Calculated properties

- ordered CdS0.6Te0.4 (I-4m2), (1 0 0) face, t_film = 6.6 Å: PET-OMat-S (machine-learned potential) surface energy 0.28 J m⁻²
- Co6IrPd (Pmm2): DFT-PBEsol average volume per atom 11.6 Å^3/atom
- Cu2As (P4/nmm): PBE+D3(BJ) calculated VBM–CBM gap 0.00 eV
- ordered PbS0.5Se0.5 (R-3m), (10-10) face, t_film = 4.9 Å: DFT-PBEsol ionization potential 4.75 eV
- RhMg, film with its surfaces parallel to the (110) planes, about 11 Å thick, with gold in place of the outermost rhodium: DFT-PBEsol electronic DOS in a window of about ±0.2 eV centered on the Fermi energy 0.441 states/eV per atom
- Bi3Sr (Pm-3m): DFT-PBEsol length of lattice vector a 4.987 Å, mass density 9.569 g/cm³, mean nearest-neighbour (NN) spacing 3.526 Å, shortest nearest-neighbor distance 3.526 Å [lab value: a = 5.042 Å (L1_2)]
- In2AlGa5 (Fmmm), Hg substituting for Ga (12-fold site), 20% Hg: DFT-PBE electronic DOS in a window of about ±0.4 eV centered on the Fermi energy 0.403 states/eV per atom
- 4H-ZnS (P6_3mc), Ga_Zn center (site 2 of 2), biaxial ε∥ = +1.6% on (0001), doping level 1/16: HSEsol calculated E_LUMO − E_HOMO 0.000 eV
- polar orthorhombic HfO2 (Pca2_1), (1 0 0) face, t_film = 5.2 Å: DFT-PBEsol surface energy 1.38 J m⁻²
- AuI (P4_2/ncm), Te_I center, biaxial ε∥ = +3% on (001), 6.25% Te: HSE03 calculated largest Eg near the Fermi energy 1.419 eV, calculated E_LUMO − E_HOMO 0.284 eV, cell spin magnetic moment 1 μ_B, maximum spin magnetic moment on a single atom 0.431 μ_B
- AlAg (R-3m), (11-20) face, t_film = 4.4 Å: DFT-PBEsol surface energy 1.18 J m⁻²
- ordered Sn0.5Ge0.5Se (R3m), (11-20) face, t_film = 6.2 Å: optB88-vdW (remark: doubtful: it includes the strain energy of another functional's geometry) surface energy 0.51 J m⁻²
- GeSSe, neutral Se vacancy in a sheet, under -1% of biaxial strain in its plane, 36-atom cell: DFT-PBEsol (remark: doubtful) E_vac − EF 5.20 eV
- Pt, (0 0 1) face, t_film = 17.9 Å: DFT-PBE electronic DOS in a window of about ±0.2 eV centered on the Fermi energy 1.935 states/eV per atom
- GeSi3 (P2/m): DFT (r2SCAN) length of lattice vector a 6.724 Å, unit-cell edge length b 3.890 Å, c 6.726 Å
- Cu2AgNi (P2_1/m), (0 1 0) face, t_film = 7.9 Å: EAM (force field) surface energy 1.37 J m⁻²
- Ti3CN2 (Immm), (0 0 1) face, t_film = 9.1 Å: PET-OMat-S (machine-learned potential) surface energy 2.48 J m⁻²
- AgYLiP2 (P2/m): DFT-PBEsol electronic DOS in a window of about ±0.4 eV centered on the Fermi energy 0.337 states/eV per atom
- rock-salt SnSb (Fm-3m), (001) surface, 15.5 Å film: PET-OMat-S (machine-learned potential) surface energy 0.23 J m⁻²
- Bi5SbAs6 (Cm): DFT-PBE mass density 7.692 g/cm³, mean nearest-neighbour (NN) spacing 2.710 Å, length of lattice vector a 8.109 Å, unit-cell edge length b 12.56 Å, c 7.270 Å, β (conventional cell) 109.6 degrees
- Ti2ZrHf3N6 (C2/m), (1 0 0) face, t_film = 9.4 Å: DFT (r2SCAN) calculated VBM–CBM gap 0.00 eV
- Sn3HfGe2Si2O16 (P1): MACE-MPA-0 (machine-learned potential) bulk elastic modulus 14 GPa
- ordered W0.25Mo0.75Te2 (Pm), Sb_Te center (site 1 of 8), Sb doping level: 6.25%: PBE+D3(BJ) electronic DOS in a window of about ±0.4 eV centered on the Fermi energy 0.339 states/eV per atom
- ordered ZnS0.5Se0.5 (Pmc2_1), (0 1 0) face, t_film = 13.4 Å: PBE0@PBE ionization potential 6.73 eV
- FeSb2 (Pnnm), (0 1 0) face, t_film = 13.0 Å: DFT-PBE surface energy 0.92 J m⁻²
- cubic ReO3 (Pm-3m): DFT (LDA) electronic DOS in a window of about ±0.4 eV centered on the Fermi energy 0.205 states/eV per atom
- Au2InGa2 (P63/mmc), (0001) surface, 19.3 Å film: SevenNet-l3i5 (machine-learned potential) surface energy 0.58 J m⁻²
- Sn3Ge (P3m1), (11-20) surface, 4.5 Å film, hydrogen-capped: DFT-PBE excess energy per unit surface area vs. the bulk and free H2 molecules 0.389 J m⁻²
- AlGaNAs (P3m1), (11-20) face, t_film = 3.6 Å: DFT-PBE ionization potential 5.46 eV
- Zn2PI (P3m1): DFT-PBEsol average volume per atom 25.1 Å^3/atom
- D011 Al3Ni, (0 1 0) face, t_film = 11.1 Å: DFT-PBE surface energy 1.52 J m⁻²
- PbSiGeSn (Pmm2): DFT-PBEsol average volume per atom 29.0 Å^3/atom